F on O's site in amorphous In-Ga oxide (In:Ga = 2:1), at an O site originally bonded to Ga at 1.92 Å, Ga at 1.93 Å, In at 2.12 Å, In at 2.17 Å, Fermi level at the conduction band minimum, against ½F2 and ½O2; HISS (remark: a learned potential made the glass; not checked against measurements; one site in one model); energy of formation for charge state +1: -0.42 eV; energy of formation for charge state -1: 1.68 eV
gas-phase oxidative addition of SiH4 to PtCl2(CO)2 to form PtH(SiH3)Cl2(CO)2; ωB97M-V//ωB97X-D3(BJ) (remark: this method missed its lab check on transition metals' reaction enthalpies); enthalpy of reaction at 298 K: 19.1 kJ/mol; ΔG$_{rxn}$ (100 °C, 1 bar): 66.2 kJ/mol; ΔG$_{rxn}$ (200 °C, 1 bar): 79.3 kJ/mol; ΔG$_{rxn}$ (300 °C, 1 bar): 92.3 kJ/mol; ΔG$_{rxn}$ (400 °C, 1 bar): 105.2 kJ/mol
adsorbed cyclo[CH$_2$CH$_2$CH$_2$CH$_2$CH$_2$CH] on the Ru/Si-terminated CsCl-type RuSi(110) surface; r2SCAN+rVV10//rev-vdW-DF2 (remark: the same calculation in rev-vdW-DF2 missed its lab check); formation energy ΔE$_f$ with respect to gaseous CH$_4$ and H$_2$: 4.54 eV
cubic V$_3$Ga$_2$N (P4$_1$32, No. 213), r2SCAN structure; HSE06 hybrid DFT (remark: a lower, magnetic state may exist); average Fermi velocity: 2.16 ×10⁵ m/s
otherwise hydrogen-terminated Si(001)-2×1 surface, reaction Si3H8(g) → Si3H7* + H* (dissociative adsorption) at the two atoms of one dimer (bare Si and bare Si), 2.36 nm² cell; r2SCAN+rVV10 (remark: so low a frequency is only rough); lower bound on the magnitude of the TS imaginary frequency: 110 cm⁻¹
F⁻ + C$_2$H$_2$ channel in DEA to gaseous CHF=CH, parent molecule: 2-fluorovinyl radical; CCSD(T)//ωB97X-D3(BJ) (remark: not checked against measurements); thermodynamic threshold (T = 0 K): -1.48 eV
Σ3 (111)[1-10] symmetric tilt grain boundary in rock-salt MgO; GGA-PBEsol (remark: from thin grains and few k-points, so it can be tenths of an eV off); calculated bandgap: 4.28 eV
SiH3 adsorbed on bare W(110), coverage 0.88 per nm², intact; r2SCAN+rVV10 (remark: partly dissociated, with a bond stretched by over 18%); Q$_{Bader}$(adsorbate), net: -0.57 e; ΔΦ: -0.16 eV; unsigned net spin moment of the adsorbate by Hirshfeld population analysis: 0.00 μB